Computed values

formula & case & theory & result \\
\hline
one helium atom on suspended monolayer 1H-MoTe₂ with a single top-side tellurium vacancy & at the physisorption minimum on the top side & HSE06-D3(BJ) on r2SCAN+rVV10 geometries & calculated gap between the filled and empty levels at Γ (in a periodic sheet of 62 atoms) 1.37 eV \\
one Ar atom on a free-standing trigonal-prismatic (1H) MoS₂ monolayer with one missing S in each face at the closest possible spacing & at its physisorption site & r2SCAN+rVV10 & calculated gap between the filled and empty levels at Γ (in a periodic sheet of 79 atoms) 1.19 eV \\
free-standing monolayer 1H-MoTe2 with one Te vacancy in the upper face & in a 62-atom periodic cell of the sheet & HSE06-D3(BJ) on r2SCAN+rVV10 geometries & calculated gap between the filled and empty levels at Γ 1.37 eV \\